First-principles data

The (100) surface of LaCo5P3 [Cmcm] (ending in LaCo5P3 over LaCo5P3) was studied in DFT-r2SCAN, where its work function equals 4.06 eV.